Relaxed structures from a DFT study of Ga on As's site near the interface of Al2O3 on cation-terminated In0.5Ga0.5As(001)

They can include metastable forms and reference structures, such as a clean host or a free molecule. Learned potentials proposed many of the starting structures, and made any amorphous part.

A periodic cell (Al58As47Ga29H2In28O98, charge -2), relaxed in HSE06:
262
Lattice="11.849 0 0 0 11.7451 0 0.4268 0.5867 31.418" pbc="T T T"
In 5.874 1.001 0.146
In 6.415 5.883 0.1
O 8.367 10.938 0.102
In 0.518 0.182 0.152
In 11.341 6.677 0.343
Ga 3.009 3.354 0.491
Ga 9.001 0.963 0.627
Ga 8.077 3.242 0.628
Ga 9.189 9.419 0.938
Ga 3.01 9.246 0.993
As 10.168 4.729 1.634
As 4.532 4.849 1.72
As 1.612 7.468 1.816
As 7.631 7.642 1.78
As 4.597 10.822 1.819
As 1.751 1.752 1.897
As 10.804 10.74 2.13
In 6.347 3.184 2.781
In 0.058 3.345 3.094
Ga 9.073 0.485 3.17
Ga 3.132 6.152 3.249
In 6.046 9.17 3.228
Ga 9.007 6.163 3.272
Ga 3.184 0.374 3.357
In 0.298 9.023 3.45
As 4.658 1.921 4.598
As 7.744 10.616 4.637
As 10.41 1.894 4.726
As 1.745 4.672 4.67
As 7.609 4.67 4.68
As 4.451 7.697 4.713
As 10.386 7.623 4.77
As 1.838 10.614 4.824
In 6.12 0.341 6.074
In 0.145 0.365 6.132
Ga 3.186 3.242 6.095
In 6.068 6.186 6.115
Ga 9.021 3.305 6.166
In 0.176 6.147 6.163
Ga 3.16 9.143 6.246
Ga 9.027 9.149 6.154
As 1.789 1.796 7.615
As 7.676 1.788 7.641
As 4.475 4.736 7.625
As 7.658 7.659 7.63
As 10.404 10.621 7.624
As 10.413 4.717 7.67
As 1.745 7.654 7.657
As 4.549 10.634 7.653
Ga 3.126 0.322 9.077
Ga 9.038 0.32 9.089
In 0.167 3.227 9.089
In 6.067 3.258 9.074
Ga 3.108 6.177 9.086
Ga 9.036 6.201 9.08
In 6.08 9.119 9.107
In 11.969 9.127 9.077
As 1.718 10.598 10.549
As 4.473 1.796 10.573
As 10.411 1.767 10.589
As 1.722 4.74 10.574
As 7.666 4.734 10.565
As 4.479 7.623 10.578
As 10.399 7.643 10.586
As 7.676 10.583 10.583
In 6.095 0.34 12.013
Ga 3.082 3.265 11.996
Ga 9.036 3.266 12.006
Ga 3.048 9.078 11.962
Ga 9.009 9.084 12.028
In 11.983 0.284 12.063
In 6.087 6.179 12.064
In 11.984 6.181 12.071
As 4.439 10.546 13.36
As 7.666 1.843 13.499
As 1.694 1.85 13.491
As 4.457 4.695 13.5
As 10.358 10.525 13.511
As 10.399 4.686 13.551
As 7.687 7.622 13.584
As 1.702 7.678 13.56
Ga 3.106 0.297 14.751
Ga 9.014 0.317 14.893
Ga 3.081 6.147 14.937
In 6.009 9.16 14.886
In 6 3.22 15
In 11.959 3.247 15.087
Ga 9.046 6.099 15.061
In 11.833 9.016 15.057
As 1.628 10.724 16.213
As 4.523 1.51 16.341
As 7.476 10.779 16.312
As 4.523 7.591 16.388
As 10.384 1.629 16.494
As 7.664 4.569 16.53
As 1.783 4.732 16.497
As 10.407 7.464 16.684
Ga 2.908 9.068 17.414
Ga 8.76 9.113 17.5
Ga 3.072 2.93 17.64
In 6.419 6.448 17.804
In 0.422 0.512 17.99
Ga 8.877 2.846 18.007
O 1.537 8.014 18.16
In 6.096 0.408 18.262
In 0.5 6.199 18.304
O 7.389 8.16 18.4
O 1.623 2.132 18.594
O 7.85 1.515 18.925
O 4.339 3.345 18.961
H 9.638 3.719 19.047
O 2.826 10.035 19.095
O 8.752 10.162 19.123
O 3.364 6.02 19.527
O 4.366 0.708 19.602
Al 1.369 9.002 19.587
O 5.736 10.248 19.681
O 0.71 4.614 19.768
Al 4.579 4.848 19.809
O 6.071 5.833 19.798
Al 7.227 9.296 19.762
O 11.517 9.333 19.841
O 11.665 11.756 19.914
Al 1.16 2.955 20.081
Al 10.202 10.627 20.119
Al 4.059 10.798 20.145
O 11.791 6.946 20.456
Al 4.395 2.258 20.574
Al 8.036 1.482 20.74
O 6.294 2.225 20.9
O 11.485 2.487 20.853
O 2.282 8.328 20.942
Al 3.093 6.811 21.009
O 9.597 0.48 21.094
O 2.616 2.929 21.087
Al 0.449 5.504 21.248
O 7.199 8.205 21.198
Al 11.016 8.322 21.328
O 4.757 4.03 21.393
Al 6.211 6.705 21.371
O 9.601 9.518 21.397
O 8.589 3.093 21.507
Al 11.452 0.805 21.589
O 3.194 10.636 21.796
Al 6.737 3.693 21.921
O 7.372 11.939 21.899
Al 10.311 3.268 21.97
O 2.116 5.655 21.99
O 4.557 6.898 21.981
O 4.328 1.206 22.165
O 10.949 4.906 22.237
O 1.254 0.935 22.379
Al 3.078 4.078 22.437
O 6.938 5.436 22.378
O 9.902 7.372 22.46
Al 8.509 8.538 22.493
O 0.348 9.017 22.505
Al 2.162 9.255 22.463
Al 6.012 1.097 22.592
Al 9.012 11.479 22.789
Al 2.884 12.132 22.797
O 10.901 11.411 22.975
O 11.014 2.37 23.316
O 6.541 2.694 23.357
Al 10.236 6.009 23.502
O 1.609 3.74 23.576
O 2.904 8.093 23.596
O 4.156 4.724 23.734
O 8.557 9.953 23.65
Al 1.02 2.064 23.786
Al 3.83 6.549 23.807
O 7.647 7.666 23.831
Al 11.79 10.173 23.802
O 8.896 1.145 23.92
Al 7.222 5.988 24.093
O 1.764 10.287 24.061
O 6.22 0.455 24.333
O 8.925 5.164 24.296
O 2.799 1.265 24.351
O 11.701 6.338 24.458
Al 7.396 1.756 24.557
Al 1.153 5.105 24.676
O 5.329 6.838 24.679
Al 10.303 1.726 24.967
Al 2.364 8.919 25.067
Al 8.178 8.921 25.097
O 2.576 5.997 25.172
O 10.95 9.495 25.183
O 12.099 1.491 25.253
Al 5.033 4.533 25.27
O 6.769 4.757 25.281
O 6.357 9.531 25.342
O 9.431 7.539 25.634
Al 11.337 7.724 25.746
Al 8.53 4.154 25.814
Al 6.12 11.215 25.798
Al 3.703 1.372 25.878
O 10.262 3.391 25.929
Al 5.395 8.162 25.865
O 7.903 2.496 25.996
O 4.562 2.963 26.029
O 1.079 4.28 26.246
O 1.193 8.3 26.198
O 3.701 8.696 26.169
O 9.756 0.507 26.27
O 4.593 11.717 26.461
Al 10.242 10.5 26.646
O 8.552 9.722 26.676
Al 0.738 0.961 26.816
O 4.454 5.334 26.828
Al 2.595 5.182 26.905
O 12.107 11.07 26.89
O 2.409 1.336 27.127
O 11.083 6.484 27.103
O 6.527 7.501 27.088
Al 11.544 3.612 27.161
Al 9.314 6.647 27.153
O 6.978 12.019 27.156
Al 8.446 1.318 27.422
O 8.58 5.075 27.361
Al 2.611 8.052 27.562
Al 4.717 3.585 27.811
O 11.617 1.985 27.9
O 1.878 6.461 27.925
Al 5.535 6.35 28.126
Al 7.599 8.918 28.07
O 10.794 9.404 28.118
O 2.972 3.938 28.227
O 4.145 7.544 28.379
O 5.969 9.79 28.396
Al 0.449 10.219 28.398
Al 5.54 11.827 28.373
O 4.812 1.951 28.478
O 6.039 4.628 28.519
Al 12.091 6.189 28.498
O 8.814 7.554 28.51
O 8.307 2.671 28.561
O 12.061 4.424 28.723
O 1.983 9.373 28.662
Al 3.148 1.415 28.764
Al 7.777 4.26 28.843
O 9.367 12.105 28.788
O 3.798 11.552 29.085
Al 10.924 1.038 29.274
Al 5.137 8.598 29.407
Al 1.736 3.778 29.54
Al 9.971 8.543 29.475
O 8.414 9.634 29.535
O 12.163 11.528 29.526
O 6.181 7.213 29.703
O 11.399 7.187 29.701
O 6.588 12.002 29.838
O 1.972 2.053 29.876
Al 2.922 10.302 29.869
Al 8.197 11.317 29.877
O 7.969 4.912 30.514
O 4.114 9.247 30.636
O 10.94 1.703 30.888
O 2.113 4.729 30.911
H 4.511 3.046 31.061
O 10.501 8.923 31.147
O 2.199 10.814 31.354

A periodic cell (Al58As47Ga29H2In28O98, charge +1, net moment 1 μB), relaxed in HSE06:
262
Lattice="11.849 0 0 0 11.7451 0 0.4268 0.5867 31.418" pbc="T T T"
In 0.56 0.237 0.09
In 6.475 5.904 0.104
O 8.367 10.964 0.092
H 5.567 2.288 0.228
In 11.332 6.691 0.344
Ga 9.095 0.942 0.606
Ga 8.139 3.277 0.816
Ga 2.66 3.637 0.819
Ga 9.129 9.396 0.937
Ga 3.031 9.342 1.019
As 10.142 4.753 1.692
As 4.501 4.933 1.697
As 4.667 10.93 1.712
As 1.582 7.552 1.816
As 7.58 7.658 1.824
As 1.703 1.728 1.941
As 10.776 10.764 2.054
In 6.294 3.315 2.888
In 11.852 3.341 3.177
In 5.932 9.228 3.202
Ga 3.268 0.336 3.346
Ga 3.071 6.222 3.286
Ga 8.98 6.212 3.326
Ga 9.187 0.313 3.39
In 0.279 9.077 3.503
As 4.659 1.938 4.593
As 1.712 4.701 4.672
As 7.597 4.734 4.731
As 4.421 7.724 4.724
As 7.672 10.581 4.675
As 10.379 1.909 4.793
As 10.37 7.663 4.784
As 1.833 10.67 4.824
In 6.104 0.373 6.125
Ga 3.177 3.272 6.102
In 0.155 0.376 6.206
Ga 8.972 3.33 6.236
In 0.155 6.18 6.201
In 6.03 6.231 6.168
Ga 9.008 9.154 6.209
Ga 3.122 9.165 6.266
As 1.792 1.838 7.624
As 4.453 4.75 7.632
As 10.387 10.631 7.64
As 7.653 1.804 7.675
As 10.396 4.739 7.68
As 1.726 7.678 7.671
As 7.634 7.683 7.658
As 4.524 10.649 7.652
Ga 3.114 0.338 9.099
Ga 9.028 0.331 9.124
In 0.154 3.252 9.118
In 6.04 3.279 9.112
Ga 3.089 6.193 9.107
Ga 9.016 6.215 9.111
In 6.055 9.148 9.141
In 11.952 9.139 9.116
As 4.457 1.803 10.584
As 10.407 1.777 10.594
As 7.651 4.748 10.575
As 1.711 4.757 10.583
As 4.466 7.632 10.582
As 10.384 7.649 10.597
As 1.708 10.616 10.554
As 7.665 10.599 10.594
In 6.084 0.351 12.035
Ga 3.068 3.275 12.012
Ga 9.026 3.274 12.017
Ga 3.037 9.087 11.973
Ga 8.995 9.091 12.046
In 11.975 0.294 12.085
In 6.075 6.193 12.086
In 11.973 6.19 12.092
As 4.434 10.548 13.361
As 1.687 1.858 13.498
As 7.66 1.851 13.501
As 4.45 4.698 13.502
As 10.351 10.529 13.512
As 10.392 4.687 13.551
As 7.679 7.629 13.591
As 1.695 7.686 13.56
Ga 3.102 0.3 14.751
Ga 9.009 0.321 14.896
Ga 3.076 6.152 14.939
In 5.999 9.165 14.898
In 5.994 3.224 15.008
In 11.948 3.25 15.097
Ga 9.042 6.097 15.066
In 11.825 9.019 15.063
As 1.632 10.716 16.206
As 4.523 1.505 16.338
As 7.479 10.775 16.315
As 4.519 7.587 16.388
As 10.381 1.625 16.494
As 7.668 4.562 16.529
As 1.783 4.728 16.492
As 10.407 7.459 16.681
Ga 2.906 9.062 17.415
Ga 8.758 9.102 17.498
Ga 3.07 2.923 17.632
In 6.421 6.439 17.792
In 0.427 0.502 17.971
Ga 8.879 2.84 18.011
O 1.538 8.005 18.162
In 6.1 0.4 18.254
In 0.503 6.191 18.293
O 7.384 8.149 18.394
O 1.62 2.123 18.587
O 7.851 1.508 18.935
O 4.341 3.335 18.957
H 9.638 3.705 19.06
O 2.821 10.032 19.097
O 8.751 10.142 19.132
O 3.36 6.006 19.527
O 4.378 0.699 19.609
Al 1.371 8.991 19.589
O 5.735 10.236 19.687
O 0.703 4.604 19.767
Al 4.582 4.842 19.797
O 6.076 5.822 19.794
Al 7.219 9.281 19.753
O 11.517 9.32 19.846
O 11.666 11.741 19.903
Al 1.158 2.948 20.07
Al 10.203 10.607 20.108
Al 4.062 10.788 20.139
O 11.811 6.945 20.47
Al 4.388 2.257 20.556
Al 8.052 1.474 20.74
O 6.302 2.22 20.92
O 11.502 2.469 20.887
O 2.298 8.326 20.946
Al 3.096 6.803 21.002
O 9.61 0.471 21.109
O 2.613 2.918 21.075
Al 0.46 5.497 21.243
O 7.206 8.197 21.202
Al 11.028 8.318 21.331
O 4.759 4.028 21.388
Al 6.219 6.695 21.358
O 9.618 9.53 21.422
O 8.598 3.085 21.521
Al 11.468 0.769 21.561
O 3.206 10.64 21.806
Al 6.758 3.698 21.91
O 7.387 11.956 21.933
Al 10.321 3.258 21.98
O 2.128 5.648 22.009
O 4.564 6.874 21.983
O 4.324 1.24 22.172
O 10.964 4.897 22.243
O 1.255 0.924 22.4
Al 3.096 4.056 22.415
O 6.951 5.434 22.381
O 9.905 7.368 22.464
Al 8.514 8.536 22.484
O 0.363 9.016 22.508
Al 2.182 9.252 22.463
Al 6.015 1.139 22.559
Al 9.024 11.473 22.792
Al 2.899 12.139 22.792
O 10.91 11.429 23.012
O 11.001 2.406 23.372
O 6.556 2.728 23.375
Al 10.242 5.997 23.487
O 1.629 3.718 23.57
O 2.937 8.087 23.597
O 4.158 4.687 23.744
O 8.559 9.948 23.664
Al 0.988 2.069 23.77
Al 3.847 6.525 23.766
O 7.663 7.651 23.84
Al 11.806 10.166 23.799
O 8.892 1.126 23.974
Al 7.231 5.974 24.089
O 1.772 10.263 24.084
O 6.175 0.503 24.329
O 8.943 5.147 24.317
O 2.834 1.216 24.379
O 11.706 6.333 24.451
Al 7.394 1.772 24.562
Al 1.165 5.103 24.623
O 5.346 6.79 24.665
Al 10.319 1.697 24.98
Al 2.377 8.89 25.064
Al 8.205 8.891 25.084
O 2.577 6.003 25.154
O 10.959 9.472 25.183
O 12.121 1.501 25.271
Al 5.055 4.506 25.253
O 6.793 4.746 25.313
O 6.36 9.506 25.321
O 9.442 7.508 25.645
Al 11.355 7.698 25.728
Al 6.137 11.19 25.704
Al 8.533 4.134 25.808
Al 5.406 8.129 25.82
Al 3.75 1.342 25.867
O 10.233 3.346 25.989
O 7.88 2.47 26.062
O 4.604 2.936 26.091
O 1.072 4.296 26.213
O 1.205 8.294 26.215
O 3.721 8.663 26.182
O 9.759 12.222 26.316
O 4.643 11.677 26.514
Al 10.262 10.46 26.615
O 8.564 9.674 26.679
Al 0.804 0.95 26.803
O 4.451 5.334 26.814
Al 2.564 5.217 26.86
O 12.14 11.068 26.883
Al 11.576 3.604 27.135
O 11.097 6.465 27.105
O 6.528 7.48 27.076
O 6.993 11.901 27.117
O 2.482 1.328 27.157
Al 9.339 6.611 27.151
Al 8.385 1.256 27.395
O 8.616 5.013 27.41
Al 2.613 8.052 27.563
Al 4.659 3.698 27.796
O 11.683 1.982 27.896
O 1.875 6.468 27.93
Al 7.618 8.848 28.048
Al 5.515 6.38 28.115
O 10.802 9.416 28.128
O 2.922 3.989 28.204
Al 5.553 11.451 28.252
O 4.128 7.52 28.428
O 5.951 9.68 28.398
Al 0.472 10.213 28.381
Al 12.095 6.185 28.5
O 8.828 7.506 28.521
O 6.003 4.695 28.574
O 4.787 2.185 28.728
O 7.827 2.618 28.713
O 12.048 4.417 28.72
O 2.013 9.389 28.667
Al 3.188 1.418 28.792
O 9.321 12.257 28.838
Al 7.748 4.364 28.862
O 3.865 11.555 29.068
Al 10.965 1.039 29.239
Al 1.725 3.793 29.52
Al 5.117 8.538 29.472
Al 9.989 8.523 29.466
O 8.43 9.624 29.498
O 12.171 11.522 29.521
O 6.218 7.207 29.711
O 11.405 7.187 29.707
O 6.587 11.887 29.701
O 2.03 2.082 29.907
Al 2.948 10.314 29.868
Al 8.232 11.288 29.873
In 6.346 2.098 30.179
O 7.991 4.855 30.578
O 4.121 9.265 30.664
O 10.986 1.747 30.837
O 2.062 4.788 30.888
O 10.465 8.907 31.157
O 2.225 10.878 31.333

A periodic cell (Al58As47Ga29H2In28O98, charge +2), relaxed in HSE06:
262
Lattice="11.849 0 0 0 11.7451 0 0.4268 0.5867 31.418" pbc="T T T"
O 8.373 10.989 0.047
In 6.472 5.869 0.1
H 5.618 2.247 0.229
In 11.317 6.693 0.339
Ga 9.203 0.938 0.474
Ga 2.654 3.632 0.814
Ga 8.159 3.23 0.875
Ga 9.069 9.401 0.92
Ga 3.029 9.342 1.004
As 10.112 4.763 1.703
As 4.471 4.96 1.697
As 4.658 10.927 1.722
As 1.534 7.591 1.82
As 7.554 7.646 1.816
As 1.683 1.72 1.943
As 10.599 10.915 2.06
In 6.259 3.352 2.901
In 11.809 3.318 3.158
In 5.882 9.182 3.189
Ga 3.012 6.232 3.298
Ga 8.955 6.224 3.343
Ga 3.254 0.33 3.354
In 0.221 9.15 3.476
Ga 9.294 11.782 3.864
As 4.636 1.945 4.592
As 1.658 4.689 4.666
As 7.573 4.749 4.746
As 4.374 7.715 4.74
As 10.339 7.702 4.774
As 7.533 10.483 4.83
As 1.79 10.697 4.825
As 10.349 1.94 4.859
Ga 3.146 3.28 6.104
In 6.024 0.407 6.203
In 0.123 6.199 6.194
In 5.992 6.229 6.189
In 0.148 0.387 6.274
Ga 8.916 3.357 6.296
Ga 8.978 9.096 6.304
Ga 3.07 9.166 6.27
As 4.418 4.746 7.643
As 7.619 1.811 7.712
As 1.779 1.861 7.652
As 10.37 4.764 7.692
As 1.69 7.679 7.677
As 7.586 7.651 7.711
As 4.46 10.644 7.677
As 10.361 10.626 7.668
Ga 3.076 0.34 9.137
In 0.124 3.272 9.138
In 6.003 3.29 9.146
Ga 3.06 6.197 9.12
In 11.929 9.136 9.146
Ga 9.003 0.332 9.155
Ga 8.991 6.207 9.157
In 6.015 9.158 9.168
As 4.431 1.803 10.604
As 10.387 1.782 10.602
As 7.624 4.745 10.601
As 1.689 4.766 10.596
As 4.437 7.63 10.593
As 10.361 7.65 10.618
As 1.677 10.617 10.577
As 7.637 10.602 10.607
Ga 3.044 3.28 12.028
Ga 9.007 3.273 12.037
Ga 3.015 9.088 11.991
In 11.95 0.302 12.107
In 6.065 0.357 12.057
In 6.052 6.201 12.107
In 11.954 6.195 12.115
Ga 8.971 9.094 12.064
As 4.417 10.547 13.367
As 1.668 1.863 13.506
As 7.645 1.852 13.513
As 4.431 4.7 13.508
As 10.33 10.532 13.521
As 10.377 4.686 13.559
As 7.662 7.634 13.601
As 1.679 7.69 13.572
Ga 3.089 0.304 14.755
Ga 8.998 0.326 14.909
Ga 3.064 6.156 14.949
In 5.985 9.171 14.909
In 5.979 3.23 15.016
In 11.937 3.256 15.11
Ga 9.029 6.098 15.073
In 11.811 9.025 15.073
As 1.625 10.717 16.204
As 4.519 1.501 16.334
As 7.472 10.776 16.319
As 4.512 7.586 16.39
As 10.377 1.625 16.498
As 7.659 4.562 16.529
As 1.777 4.73 16.495
As 10.399 7.458 16.682
Ga 2.903 9.064 17.413
Ga 8.755 9.102 17.498
Ga 3.072 2.923 17.626
In 6.419 6.443 17.79
In 0.429 0.503 17.97
Ga 8.878 2.844 18.011
O 1.536 8.006 18.157
In 6.102 0.399 18.255
In 0.498 6.196 18.294
O 7.379 8.152 18.391
O 1.624 2.123 18.579
O 7.857 1.504 18.927
O 4.348 3.336 18.947
H 9.634 3.718 19.053
O 2.821 10.033 19.091
O 8.752 10.141 19.131
O 3.376 6.011 19.517
O 4.379 0.699 19.597
Al 1.372 8.989 19.586
O 5.737 10.238 19.684
O 0.717 4.606 19.761
Al 4.593 4.841 19.787
O 6.089 5.819 19.79
Al 7.22 9.284 19.752
O 11.516 9.317 19.838
O 11.672 11.736 19.897
Al 1.167 2.949 20.062
Al 10.207 10.605 20.102
Al 4.063 10.788 20.132
Al 4.396 2.256 20.544
O 11.821 6.947 20.465
Al 8.06 1.471 20.732
O 6.311 2.215 20.908
O 11.509 2.468 20.872
O 2.307 8.328 20.941
Al 3.112 6.809 20.991
O 9.618 0.471 21.103
O 2.624 2.921 21.065
Al 0.478 5.5 21.235
O 7.215 8.198 21.2
Al 11.034 8.319 21.325
O 4.774 4.029 21.377
Al 6.233 6.694 21.352
O 9.626 9.536 21.425
Al 11.473 0.769 21.549
O 8.605 3.086 21.506
O 3.212 10.641 21.8
Al 6.766 3.697 21.892
O 7.396 11.954 21.928
Al 10.327 3.263 21.958
O 2.146 5.654 22.003
O 4.579 6.879 21.976
O 4.334 1.241 22.156
O 10.98 4.898 22.23
O 1.264 0.926 22.382
Al 3.112 4.059 22.402
O 6.969 5.432 22.372
Al 6.024 1.141 22.547
O 9.915 7.369 22.46
Al 8.522 8.536 22.48
O 0.371 9.018 22.5
Al 2.191 9.253 22.459
Al 9.032 11.47 22.785
Al 2.91 12.143 22.776
O 10.918 11.433 23.012
O 11.004 2.412 23.353
O 6.566 2.733 23.361
Al 10.263 5.994 23.473
O 1.64 3.723 23.555
O 2.949 8.089 23.593
Al 0.988 2.081 23.736
O 4.169 4.692 23.731
Al 3.859 6.529 23.748
O 8.566 9.947 23.665
O 7.672 7.645 23.837
Al 11.816 10.166 23.791
O 8.897 1.126 23.967
Al 7.273 5.961 24.074
O 1.777 10.258 24.085
O 6.179 0.512 24.325
O 8.971 5.14 24.31
O 2.859 1.212 24.362
O 11.722 6.334 24.445
Al 7.401 1.781 24.551
Al 1.185 5.106 24.61
O 5.35 6.77 24.671
Al 10.333 1.69 24.955
Al 2.389 8.887 25.061
Al 8.218 8.883 25.079
O 12.135 1.494 25.233
Al 5.077 4.545 25.237
O 2.595 6.005 25.151
O 10.969 9.463 25.175
O 6.822 4.753 25.311
O 6.372 9.497 25.32
O 9.45 7.501 25.646
Al 11.366 7.692 25.72
Al 6.159 11.185 25.689
Al 3.794 1.352 25.832
Al 8.553 4.131 25.807
Al 5.419 8.118 25.814
O 10.247 3.336 25.983
O 7.889 2.469 26.058
O 4.633 2.954 26.069
O 1.091 4.297 26.201
O 1.217 8.293 26.219
O 3.735 8.655 26.181
O 9.778 12.218 26.3
O 4.669 11.68 26.508
Al 10.271 10.455 26.597
Al 0.85 0.943 26.747
O 8.578 9.666 26.676
Al 2.581 5.218 26.846
O 4.476 5.344 26.818
O 12.161 11.069 26.858
O 2.517 1.331 27.118
Al 11.598 3.602 27.114
O 11.109 6.468 27.104
O 6.543 7.478 27.079
O 7.02 11.885 27.109
Al 9.351 6.607 27.153
Al 8.405 1.25 27.369
O 8.64 5.002 27.423
Al 2.634 8.041 27.557
Al 4.689 3.705 27.771
O 11.739 1.975 27.852
O 1.891 6.46 27.931
Al 7.628 8.841 28.038
Al 5.531 6.376 28.114
O 10.817 9.426 28.125
O 2.948 3.988 28.186
Al 5.566 11.44 28.231
Al 0.503 10.198 28.342
O 4.143 7.512 28.436
O 5.963 9.671 28.403
Al 12.107 6.187 28.496
O 8.842 7.502 28.527
O 6.03 4.692 28.58
Al 3.221 1.42 28.743
O 4.815 2.187 28.698
O 7.854 2.604 28.722
O 12.063 4.415 28.707
O 2.035 9.378 28.658
O 9.353 12.252 28.813
Al 7.772 4.348 28.873
O 3.877 11.557 29.059
Al 11.015 1.011 29.156
Al 1.748 3.806 29.491
Al 5.127 8.533 29.478
Al 10 8.534 29.46
O 8.442 9.623 29.491
O 12.227 11.511 29.488
O 6.23 7.199 29.723
O 11.414 7.193 29.708
O 6.593 11.881 29.683
Al 8.241 11.292 29.829
O 2.084 2.096 29.876
Al 2.952 10.319 29.854
In 6.345 2.09 30.153
O 7.995 4.787 30.628
O 11.074 1.76 30.736
O 4.121 9.269 30.665
O 2.06 4.778 30.883
O 10.459 8.924 31.169
O 2.223 10.885 31.326
In 1.081 0.889 31.41
